| Crystal | Symmetry | Functional | Energy relative to the Pnma structure [meV/atom] |
|---|---|---|---|
| BaSi2 | P4332 | PET-OMat-S (machine-learned potential) | 43.65 |